monoclinic CuAg₂NiO₄ (space group P2/m), +1% biaxial strain in the (001) plane by r2SCAN -> largest spin moment on one atom 0.858 μB, mean in-plane stress, positive in tension 2.644 GPa